Calculated properties

AM05 gives cubic ZnAgScY in F$\bar{4}$3m, cubic a density of states within about 0.2 eV of the Fermi energy of 0.989 states/eV per atom and a Fermi-surface average of v$_{F}$ of 3.145 10⁵ m/s. DFT (PBEsol) predicts that a thin film exposing the (100) face of Th$_{2}$NSbO (around 10 angstroms thick, outermost thorium swapped out for cerium) has a magnetization M of 0.10 μB per atom. hybrid DFT (HSE06) predicts that tetragonal CuAu$_{2}$ in I4/mmm, tetragonal (remark: doubtful: it includes the strain energy of another functional's geometry) has a formation enthalpy of -0.06 eV/atom. r2SCAN+D3(BJ) gives a sheet of Mo2ReS5Te in Cm (2 layers) (remark: doubtful) a work function φ of 4.72 eV. DFT (PBEsol) predicts that Pt substituting for Pd (next to 6 Sn and 3 Y) in YPdSn in P31m (1 in 9) has an energy of substitution of -0.34 eV. DFT (r2SCAN) gives a neutral niobium vacancy in hexagonal Co$_{4}$MoNb in P$\bar{6}$m2, hexagonal (periodic cell with 36 atoms) a density of states within about 0.4 eV of the Fermi energy of 1.027 states/eV per atom, a spin polarization around the Fermi energy of -31.56 %, a net spin magnetization integrated over the cell of 41.57 Bohr magnetons and a maximum site-projected spin moment of 1.807 Bohr magnetons. DFT (r2SCAN) predicts that the (110) surface of CrIr2Zn in P4/mmm (3.8 Å film) has a calculated electronic band gap of 0.00 eV. BEEF-vdW predicts that a neutral selenium vacancy (site 3 of 3) in trigonal TaHfSe$_{3}$Te in P3m1, trigonal (periodic cell with 24 atoms) has a density of states within about 0.4 eV of the Fermi energy of 0.410 states/eV per atom. DFT (LDA) predicts that Ca2Ir2In in P4/mbm has a density of states within about 0.2 eV of the Fermi energy of 0.314 states/eV per atom. BEEF-vdW predicts that the (11$\bar{2}$0) facet of rhombohedral CuGeAsSe in R3m, rhombohedral (film thickness 3.9 Å) has an electron affinity χ of 4.42 eV. DFT (r2SCAN) predicts that chlorine replacing oxygen in cubic Cu$_{6}$CaO$_{8}$ in Fm$\bar{3}$m, cubic (1 out of 32) has a density of states within about 0.4 eV of the Fermi energy of 0.450 states/eV per atom. Stillinger-Weber (force field) predicts that the (100) facet of monoclinic Zn$_{3}$Cd$_{3}$S$_{4}$Se$_{2}$ in C2, monoclinic (film thickness 6.0 Å) has a surface energy σ of 0.93 J m⁻². DFT (PBEsol) predicts that germanium replacing tin in a sheet of PtSnO$_{4}$ (16.7% Ge-doped) has a calculated largest spacing between adjacent energy levels near the Fermi level of 2.104 eV and a calculated energy separation between the highest filled and lowest empty states of 2.104 eV. r2SCAN+rVV10 gives the (110) facet of monoclinic W$_{8}$Nb$_{2}$Ta in C2/m, monoclinic (film thickness 9.3 Å) a work function φ of 4.02 eV. HISS gives tantalum replacing niobium (3-fold site) in trigonal CuNb$_{2}$CS$_{2}$ in P3m1, trigonal (1 out of 8) a density of states within about 0.4 eV of the Fermi energy of 0.188 states/eV per atom. HSE12 predicts that the (110) facet of tetragonal Zn$_{2}$PdTa in P4/mmm, tetragonal (film thickness 6.1 Å) has a calculated electronic band gap of 0.00 eV.